* FePd5 in P-62m: HSE06 ΔHf -0.26 eV/atom
* Al2Au2SSe3 in C2: PET-OMAD-S+D3(BJ) (machine-learned potential) ΔHf -0.45 eV/atom
* ZrNbGa4 in F-43m: r²SCAN ΔHf -0.37 eV/atom
* Hg6MgS2Se5 in R3m: LDA (remark: doubtful: it includes the strain energy of another functional's geometry) ΔHf -0.34 eV/atom
* Li2AlRhO4 in P2/m: r2SCAN+D3(BJ)-ATM (remark: doubtful: it includes the strain energy of another functional's geometry) ΔHf -2.22 eV/atom
* C4TiW3 in Cmmm: MACE-MPA-0 (machine-learned potential) ΔHf -0.15 eV/atom
* AsBi2Se2 in C2/m: SevenNet-l3i5 (machine-learned potential) ΔHf -0.23 eV/atom
* Cd2HgPbSTe3 in Pm: HSE06 ΔHf -0.44 eV/atom
* In3Al5P6Bi2 in R3m: HSE06 (remark: doubtful: it includes the strain energy of another functional's geometry) ΔHf -0.33 eV/atom
* Ag2Rh3Zn in P4/mmm: LAK (remark: doubtful: it includes the strain energy of another functional's geometry) ΔHf 0.12 eV/atom
* MgMn4Sn in F-43m: MACE-MPA-0 (machine-learned potential) ΔHf 0.18 eV/atom
* Co4NiTa in F-43m: optB88-vdW ΔHf -0.11 eV/atom